First-principles data

Compound & Space group & Case & Theory & Remark & WF [eV] & measured \\
\hline
TaSiC2(11-20) & R3m, no. 160 & 4.8-Å-thick slab & DFT-PBE & - & 4.24 & - \\
Y2Ni2SiTe & R3m & (11-20) surface, 6.4 Å film & DFT-PBE & - & 3.40 & - \\
NbTaN2(100) & Amm2, no. 38 & 10.3-Å-thick slab & PW91 & - & 4.22 & - \\
skutterudite rhodium triantimonide(110) & - & 9.8-Å-thick slab & DFT (LDA) & - & 4.78 & - \\
NbTi & Cmmm & (100) surface, 9.7 Å film & DFT (LDA) & - & 3.17 & - \\
In3Ag2 & - & (0001) thin film, roughly 12 Å in thickness, outermost In sites occupied by Sb & DFT-PBEsol & - & 4.34 & - \\
Nb2AsP(010) & Imm2, no. 44 & 5.1-Å-thick slab & DFT-PBE & - & 4.40 & - \\
HfSnS4 & - & Cl substituting for S (next to 2 Hf and 1 Sn) in a sheet, 4.17% Cl & DFT-PBE & - & 5.89 & - \\
scandium monosulphide & - & (001) thin film, roughly 8 Å in thickness, outermost Sc sites occupied by In & DFT-PBEsol & - & 4.49 & - \\
Ge4Si3C(11-20) & R3m, no. 160 & 9.4-Å-thick slab & DFT (LDA) & - & 4.65 & - \\
MgAl2Si2 & - & (11-20) film, about 8 Å thick (on the ordered crystal's own axes), with Sn for the outermost Al & DFT-HSE06 & doubtful: this k-mesh is coarse for a metal & 4.48 & - \\
3R-niobium(IV) sulfide & R3m, no. 160 & freestanding sheet, 2 layers thick & optB88-vdW & - & 6.36 & - \\
cobalt metatitanate(0001) & R-3, no. 148 & 4.7-Å-thick slab & DFT-PBE & - & 5.32 & - \\
Ta2AsP & - & (11-20) film, about 10 Å thick & vdW-DF-cx & - & 4.21 & - \\
LaPd2Sb2 & P4/nmm & (100) surface, 4.7 Å film & DFT-PBE & - & 4.23 & - \\
rutile VO2 & P42/mnm & (001) surface, 7.0 Å film & DFT-PBEsol & - & 4.71 & VO2 (P21/c): work function = 4.81 eV \\
tungsten mononitride(10-10) & P6_3mc, no. 186 & 10.1-Å-thick slab & DFT-PBE & - & 4.84 & WN (phase not stated): work function = 5 eV (capacitor top electrode material) \\
ε-dititanium nitride(100) & P4_2/mnm, no. 136 & 5.0-Å-thick slab & DFT-PBE & - & 3.34 & - \\
AlInAsSb(11-20) & R3m, no. 160 & 5.8-Å-thick slab & DFT-PBEsol & doubtful: the cell's symmetry or starting geometry may have kept it from a lower structure & 4.29 & - \\
W2Ti(001) & Fmmm, no. 69 & 20.0-Å-thick slab & DFT-PBEsol & - & 5.13 & - \\
AlInN2(010) & Pmn2_1, no. 31 & 11.8-Å-thick slab & DFT-PBE & - & 4.99 & - \\
gamma′-Ni3Ti(111) & - & 8.2-Å-thick slab & DFT (LDA) & doubtful & 5.23 & - \\
iron diantimonide(001) & Pnnm, no. 58 & 6.2-Å-thick slab & DFT (LDA) & doubtful & 4.36 & - \\
Sn2VS3Se3 & Cm, no. 8 & freestanding sheet, 2 layers thick & PBE+D3(BJ) & doubtful & 5.63 & - \\
GeSb2Se4 & R3m, no. 160 & freestanding sheet, number of layers: 1 & DFT (LDA) & doubtful & 5.84 & - \\
AgCo(11-20) & R-3m, no. 166 & 8.1-Å-thick slab & DFT-PBE & - & 4.13 & - \\
NiCoB(010) & Ima2, no. 46 & 4.9-Å-thick slab & DFT-PBEsol & - & 4.43 & - \\
PdSeS(100) & Pca2_1, no. 29 & 8.7-Å-thick slab & DFT-PBE & - & 4.69 & - \\
Na & Pm-3n & (001) surface, 14.1 Å film & DFT-r2SCAN & - & 2.60 & Na (Im-3m): work function = 2.7 eV (polycrystal) \\
Ga2RhRu(110) & Fm-3m, no. 225 & 10.6-Å-thick slab & WC & - & 4.81 & - \\
cobalt metal & - & (0001) thin film, roughly 12 Å in thickness, outermost Co sites occupied by Ru & PW91 & - & 5.27 & - \\
YRu2Si2 & I4/mmm & (100) surface, 8.3 Å film & DFT-PBEsol & - & 4.48 & - \\